Calculations on Sc on Ga's site in beta-Ga2O3 in C2/m (octahedral Ga site, neutral) with HSE06 yield a radial distance R of the 3 nearest O atoms from Sc of 2.03 Å, a radial force constant kr between Sc and each of its 3 nearest O neighbours of 7.1 eV/Å², a distance between Sc and its 4th closest O neighbour of 2.12 Å, a spring constant along the line from scandium to the 4th closest oxygen atom of 4.1 eV/Å², a scandium–oxygen separation for the 5th to 6th closest neighbouring oxygen atoms of 2.17 Å and a radial spring constant between scandium and the 5th to 6th closest oxygen atoms of 2.6 eV/Å².